Calculated properties

| crystal | space group | method | remark | result |
|---|---|---|---|---|
| IrMn2Al3 | P4/mmm, no. 123 | r²SCAN | doubtful: it relaxed to a cell whose proportions differ from the given one's by over 8% | ΔEf -0.55 eV atom⁻¹ |
| Mg4CdHgS6 | P2/m, no. 10 | HSE | - | average distance from the Hg site to its 6 nearest neighbors 2.729 angstrom |